Calculated properties

[optB88-vdW//rev-vdW-DF2] reaction Ni(CH2CHCH2)(Cp)* → Ni(CH2CHCH)(Cp)* + H* on Al/Ni-terminated NiAl(110) precovered with 3.0 (Cp) per nm², slab cell with a surface area of 1.64 nm² (remark: the same calculation in rev-vdW-DF2 missed its lab check on clean surfaces' barriers; the barrier may be too high, as the path starts above the reactants' lowest state): transition-state energy relative to the adsorbed reactant = 1.66 eV, energy of the activated complex relative to the reactant in the gas phase = 0.94 eV
[r2SCAN+rVV10//rev-vdW-DF2] HCOOH* → CHOH* + O* step on the (111) facet of Ir precovered with 1.9 hfac per nm², 1.61 nm² cell, hfac: hexafluoroacetylacetonate (remark: the same calculation in rev-vdW-DF2 missed its lab check on clean surfaces' barriers): transition-state energy relative to the adsorbed reactant = 0.89 eV, reverse barrier height, Eb,rev, from products at infinite separation on the surface = 0.81 eV
[rev-vdW-DF2] Rh(CH2CHCH2)3(ads) → Rh(CH2CHCH2)2(CH2CHCH)(ads) + H(ads) on the Rh(111) surface (remark: this method missed its lab check; the barrier may be far too high, as the path may not begin at the reactant's lowest pose; it probably has a faster way to split): transition-state energy relative to the adsorbed reactant = 1.13 eV
[optB88-vdW//rev-vdW-DF2] loss of one F atom from adsorbed MoO2F2 to the Mo(110) surface, leaving MoO2F* and F*, at an oxygen precoverage of 10.7 atoms per nm², slab cell with a surface area of 1.12 nm² (remark: the same calculation in rev-vdW-DF2 missed its lab check on clean surfaces' barriers; the layer rearranges into a higher form than its reference, and a lower one may exist; the layer has a lower arrangement that the search missed): transition-state energy relative to the adsorbed reactant = 0.22 eV
[optB88-vdW//rev-vdW-DF2] reaction Hf(CH3)(NH2)Cp2* → Hf(CH3)Cp2* + NH2* on Hf/N-terminated HfN(100) (remark: the same calculation in rev-vdW-DF2 missed its lab check): transition-state energy relative to the adsorbed reactant = 0.82 eV
[r2SCAN+rVV10//rev-vdW-DF2] elementary step CF2C(O)CHC(CF3)O* → CF3C(O)CHC(CF)O* + F* on the Al/Cu-terminated θ-CuAl2(101) surface (remark: the same calculation in rev-vdW-DF2 missed its lab check; the saddle has no imaginary mode on a rigid slab): transition-state energy relative to the adsorbed reactant = 0.23 eV
[optB88-vdW//rev-vdW-DF2] reaction Ru(C2H4)Cp(CO)2* → RuCp(CO)2* + C2H4* on Ru(0001) (remark: the same calculation in rev-vdW-DF2 missed its lab check; a ligand is bound by another atom than usual; an adsorbate's ring lies on the surface, and has nearly left its metal; the path may rise further; only an estimate, as no saddle converged): transition-state energy relative to the adsorbed reactant = 0.60 eV
[r2SCAN+rVV10//rev-vdW-DF2] cyclo[CH(CH3)CH2CH2CH2CH2]* → cyclo[C(CH3)CH2CH2CH2CH2]* + H* on the Si-terminated HfSi(210) surface (b < c < a setting) (remark: the same calculation in rev-vdW-DF2 missed its lab check): transition-state energy relative to the adsorbed reactant = 1.06 eV, energy of the activated complex relative to the reactant in the gas phase = 0.38 eV
[rev-vdW-DF2] bond cleavage in adsorbed COH yielding CO* + H* on the Mo/Si termination of tetragonal MoSi2(110) (remark: this method missed its lab check): transition-state energy relative to the adsorbed reactant = 0.91 eV
[rev-vdW-DF2] the reaction Al(N(CH3)2)F2* → AlF2* + N(CH3)2* on Al/Ru-terminated RuAl(110) (remark: this method missed its lab check): transition-state energy relative to the adsorbed reactant = 0.58 eV, energy of the activated complex relative to the reactant in the gas phase = -1.75 eV
[RPBE//rev-vdW-DF2] reaction Ti(cyclo[CCHCHCHCHCH])* → Ti* + cyclo[CCHCHCHCHCH]* on Si/Ti-terminated C54-TiSi2(131) (axes a < b < c): transition-state energy relative to the adsorbed reactant = 1.79 eV
[optB88-vdW//rev-vdW-DF2] Ti(CH3)Cl3* dissociation into Ti(CH2)Cl3* and H* on Al-terminated Al3Ti(110) with 10.0 preadsorbed Cl atoms per nm², slab cell with a surface area of 1.4 nm² (remark: the same calculation in rev-vdW-DF2 missed its lab check on clean surfaces' barriers; the surface itself rearranges; an adsorbed state may be short-lived; the layer has a lower arrangement that the search missed; the layer rearranges into a higher form than its reference, and a lower one may exist; may include a further rebuilding of the surface; a lower path may have been missed): transition-state energy relative to the adsorbed reactant = 2.29 eV
[optB88-vdW//rev-vdW-DF2] the reaction Ni(EtCp)2* → Ni(cyclo[C(CHCH3)CHCHCHCH])(EtCp)* + H* on Ni/Si-terminated NiSi(111) precovered with 3.9 CH3 per nm², 1.54 nm² cell (remark: the same calculation in rev-vdW-DF2 missed its lab check on clean surfaces' barriers): transition-state energy relative to the adsorbed reactant = 0.95 eV, transition-state destabilization relative to the clean surface, both energies referenced to the gas (positive = less stable) = 0.51 eV
[r2SCAN+rVV10//rev-vdW-DF2] *CH2CH → *CH2 + *CH on the Al-terminated (10-11) facet of Ni2Al3 (remark: the same calculation in rev-vdW-DF2 missed its lab check): transition-state energy relative to the adsorbed reactant = 1.07 eV
[RPBE//rev-vdW-DF2] reaction SiCl* → Cl* + Si* on Si-terminated tetragonal WSi2(112) precovered with 12.1 O per nm², slab cell with a surface area of 1.24 nm² (remark: the surface itself rearranges; the layer rearranges into a higher form than its reference, and a lower one may exist; an adsorbed state may be short-lived; the barrier may be far too high, as the path may not begin at the reactant's lowest pose; the saddle has no imaginary mode on a rigid slab; may include a further rebuilding of the surface): transition-state energy relative to the adsorbed reactant = 0.64 eV
[rev-vdW-DF2] reaction RuF* → Ru* + F* on Ru/Si-terminated CsCl-type RuSi(110) precovered with 4.1 F per nm², slab cell with a surface area of 0.97 nm² (remark: this method missed its lab check on clean surfaces' barriers; the surface itself rearranges): transition-state energy relative to the adsorbed reactant = 0.90 eV, reverse barrier height, Eb,rev, from products at infinite separation on the surface = 0.69 eV, transition-state destabilization relative to the clean surface, both energies referenced to the gas (positive = less stable) = 0.04 eV